Calculated properties

Within HSE06 with spin–orbit coupling, In substituting for Si in atomic layer 2 of the interface between amorphous Mo0.33Si0.67 and Si (site 3, coordinated by 1 Mo and 4 Si, sample 1) is found to have a dopant segregation energy referenced to the bulk of -2.03 eV and a change in electron Schottky barrier height of 0.152 eV.
Within r2SCAN (VASP, relaxed), the Al-for-Si substitution at plane 5, site 3 (4-fold coordinated by Si) in wide sample 3 of the a-Ti0.50Si0.50-on-Si contact is found to have a dopant segregation energy referenced to the bulk of -0.718 eV, a change in electron Schottky barrier height of 0.384 eV and an extra volume due to the impurity atom of 3.29 Å3.
Within PET-MAD (a learned potential, unrelaxed), the indium dopant replacing germanium at film site 9, next to 5 Ti and 2 Ge atoms, in sample 1 of an amorphous Ti0.50Ge0.50 contact to germanium is found to have a dopant segregation energy referenced to the bulk of 0.226 eV.
Within HSE06 with spin–orbit coupling, B substituting for Si in atomic layer 2 of the interface between amorphous Ti0.50Si0.50 and Si (site 4, coordinated by 3 Ti and 3 Si, sample 14) is found to have a dopant segregation energy referenced to the bulk of -0.748 eV and a change in electron Schottky barrier height of 0.216 eV.